DFT results

LAK run on TiSnSrBaO6 [Pmm2] (remark: doubtful: it includes the strain energy of another functional's geometry) finished: energy of mixing from Ba2SnTiO6 and Sr2SnTiO6 in the P4mm structure = 5.206 meV/atom